Computed values

PBE predicts that the (010) surface of ordered NiGe₀.₅Si₀.₅ in P2₁/m (8.4 Å thin film) has a density of states N(E) averaged over approximately EF ± 0.2 eV of 0.449 states/eV per atom.